DFT results

Compound	System	Method	Remark	Segregation energy at the most stable site, relative to an interstitial site in bulk RuAl (negative = favourable) [eV]
interstitial O solute at the [1-10] Σ9 (221) symmetric tilt grain boundary in CsCl-type RuAl	solute coverage of one atom per 0.80 nm²	RPBE	not checked against measurements	-1.28